Calculated properties

With r2SCAN meta-GGA, we obtain for Ta8Sn (I4/mmm) a formation energy of 0.0 eV per atom.